Computed values

Calculations on Hf3ZrCN3 (Pmm2) with PET-MAD-S 1.6 (machine-learned potential) yield a heat of formation of -1.77 eV/atom.
Calculations on ScInN2 (P3m1) with PET-OMAD-S+D3(BJ) (machine-learned potential) yield a heat of formation of -0.95 eV/atom.
Calculations on PbZnTe2 (R-3m) with PBEsol yield a heat of formation of -0.24 eV/atom.
Calculations on GeScBiTe4 (Cmme) with PBEsol yield a heat of formation of -0.41 eV/atom.
With MACE-MPA-0 (machine-learned potential), we obtain for TaSiC2 (Pm) a heat of formation of 0.00 eV/atom.
Calculations on Ta2WMo2C5 (P3m1) with TPSS (remark: doubtful: it includes the strain energy of another functional's geometry) yield a heat of formation of -0.24 eV/atom.
Calculations on Mn2SSe (P3m1) with PBEsol (remark: not the ground state) yield a heat of formation of -0.22 eV/atom.
Calculations on B2PSb (P3m1) with PBEsol (remark: doubtful: it includes the strain energy of another functional's geometry) yield a heat of formation of 0.12 eV/atom.
With SevenNet-l3i5 (machine-learned potential), we obtain for IrCoAl2 (P4/mmm) a heat of formation of -0.82 eV/atom.
Calculations on RuPd2Co3Si3 (Amm2) with MACE-MPA-0 (machine-learned potential) yield a heat of formation of -0.47 eV/atom.
Calculations on LuPtCd2 (P4/mmm) with PBE (remark: doubtful: it includes the strain energy of another functional's geometry) yield a heat of formation of -0.49 eV/atom.
With PBE, we obtain for Y3Co8Sn4 (P63mc) a heat of formation of -0.31 eV/atom.